Within r2SCAN, In3AlP3As (Amm2) is found to have a ΔEf of -0.45 eV/atom.
AuPtTi2 (Cmmm, No. 65) was studied in LDA (remark: doubtful: it includes the strain energy of another functional's geometry), where its ΔEf equals -0.66 eV/atom.